[PET-MAD-S 1.6 (machine-learned potential)] CsSrBr₂Cl [No. 6]: θ_D from the mean sound velocity = 152.5 K
[DFT (PBE)] AgCuBr₂ [No. 156]: θ_D from the mean sound velocity = 129.7 K
[PET-OMat-S (machine-learned potential)] ordered PbSe₀.₂₅S₀.₇₅ [No. 221]: θ_D from the mean sound velocity = 199.6 K
[MACE-MPA-0 (machine-learned potential)] PbGeSi [No. 8]: θ_D from the mean sound velocity = 178.5 K
[EAM (force field)] Fe₃Co₃PdPt₂Ni₃ [No. 6]: θ_D from the mean sound velocity = 300.2 K
[PBE+D4] ordered Li₂S₀.₅Se₀.₅ [No. 166]: θ_D from the mean sound velocity = 466.1 K
[r2SCAN meta-GGA] Mn6MgInC2 [Fm-3m] (remark: doubtful): θ_D from the mean sound velocity = 515.8 K
[DFT (PBEsol)] ZnSiO₃ [No. 161]: θ_D from the mean sound velocity = 831.5 K